First-principles data

Au5BO4 (#5) by DFT-r2SCAN => E_form -0.62 eV atom⁻¹
YNdCa2Li2F12 (#1) by r2SCAN0 (remark: 4f moments left out) => magnetization M 0.00 μ_B/atom
WV4O9 (#2) by r2SCAN+U => magnetization M 0.14 μ_B/atom
ZnBeTe2 (Cmmm) by r2SCAN+rVV10 => theoretical density 5.17 g/cc, E_hull (compound itself excluded from the hull) 83 meV per atom, cohesive energy Ec 3.06 eV atom⁻¹
Cu2MnCr2WSr3 (#164) by DFT-r2SCAN => volume per atom 26.4 A^3/atom
Co3Cu5 (R-3m) by DFT-PBEsol (remark: the magnetic order is undecided) => maximum atomic magnetic moment μ_max 1.58 μ_B, spontaneous magnetization 0.21 T, absolute value of the spin polarization at EF 25 %, magnetic energy difference ΔE = E_other − EFM (lowest-energy other order) -3 meV per magnetic atom
monoclinic ScOF by DFT-r2SCAN => E_form -4.09 eV atom⁻¹
NiMn2TiSc4 (#166) by DFT-r2SCAN => magnetization M 0.44 μ_B/atom